{"compound": "Ti2W4MnCo", "space_group": "No. 115", "system": "superlattice with 1/1 periodicity", "method": "MACE-MPA-0 (machine-learned potential)", "G_VRH [GPa]": 75.68, "isotropic Young's modulus in the Voigt–Reuss–Hill (VRH) scheme [GPa]": 204.6, "max. Γ phonon freq. (computed cell) [1/cm]": 261.0, "Hill-averaged Poisson ratio": 0.351, "longitudinal sound speed in the polycrystalline material [km s⁻¹]": 5.009, "polycrystalline transverse sound velocity [km s⁻¹]": 2.397}
{"compound": "Ca4Co3Ir3Pb2", "space_group": "No. 166", "system": "superlattice with 2/2 periodicity", "method": "MACE-MPA-0 (machine-learned potential)", "volume per atom [Å^3/atom]": 19.6}
{"compound": "VMn2", "space_group": "I4/mmm", "method": "PET-OMat-S (machine-learned potential)", "G_VRH [GPa]": 99.48, "isotropic Young's modulus in the Voigt–Reuss–Hill (VRH) scheme [GPa]": 254.4, "elastic stiffness coefficient c11 [GPa]": 336.2, "elastic stiffness coefficient c12 [GPa]": 123.2, "elastic stiffness coefficient c13 [GPa]": 114.7, "elastic stiffness coefficient c33 [GPa]": 346.4}
{"compound": "Ni3GeTe2", "system": "sheet, two layers, turned 180°, Te over Te", "method": "LDA+SOC", "DOS within ~0.2 eV of E_F [states/eV per atom]": 0.577}
{"compound": "InBr (indium monobromide)", "space_group": "No. 225", "method": "HSE", "m_e* [m₀]": 0.29}
{"compound": "ordered SrCuAl0.5Ga0.5N", "space_group": "No. 99", "system": "superlattice with 1/1 periodicity", "method": "PET-MAD-S 1.6 (machine-learned potential)", "bulk modulus K [GPa]": 81}
{"compound": "Fe2CuCo2NiCdGa", "space_group": "P-4m2", "system": "2 + 2 superlattice", "method": "SevenNet-l3i5 (machine-learned potential)", "volume per atom [Å^3/atom]": 12.7}
{"compound": "A15 V3Sn", "method": "HSE", "computed energy gap [eV]": 0.00, "lab value": "band gap 0 eV (A15, a metal, no gap)"}
{"compound": "MnP-type IrSi", "space_group": "Pnma", "method": "SCAN", "remark": "doubtful: it includes the strain energy of another functional's geometry", "ΔE_f [eV per atom]": -0.73, "lab value": "formation enthalpy -134 kJ/mol (298 K)"}
{"compound": "ordered BiTa0.5Nb0.5O4", "space_group": "No. 2", "system": "superlattice with 2/2 periodicity", "method": "DD-r2SCANH", "computed energy gap [eV]": 3.78}
{"compound": "MgLa2C2", "space_group": "I4/mmm", "method": "GGA-PBEsol", "DOS within ~0.4 eV of E_F [states/eV per atom]": 0.800}
{"compound": "Na2TiCrSe4", "space_group": "P2/m", "method": "LAK", "DOS within ~0.4 eV of E_F [states/eV per atom]": 0.326, "degree of spin polarisation around E_F [%]": 98.74, "maximum site-projected spin moment [μ_B]": 3.291}
{"compound": "RbHSO3", "space_group": "No. 2", "method": "MACE-MPA-0+D3(BJ) (machine-learned potential)", "volume per atom [Å^3/atom]": 15.4}
{"compound": "ordered Mg0.5Zn0.5S", "space_group": "No. 156", "system": "superlattice with 1/1 periodicity", "method": "BLYP+U", "hole eff. mass (directional harmonic avg.) [m₀]": 0.515, "G_VRH [GPa]": 25.41, "isotropic Young's modulus in the Voigt–Reuss–Hill (VRH) scheme [GPa]": 66.09, "Hill-averaged Poisson ratio": 0.300, "longitudinal sound speed in the polycrystalline material [km s⁻¹]": 5.618, "polycrystalline transverse sound velocity [km s⁻¹]": 3.001}
{"compound": "Ba3PtAu8", "space_group": "No. 166", "method": "GGA-PBEsol", "computed energy gap [eV]": 0.00}
{"compound": "IrAl2", "space_group": "Fm-3m", "method": "BEEF-vdW", "volume per atom [Å^3/atom]": 17.1}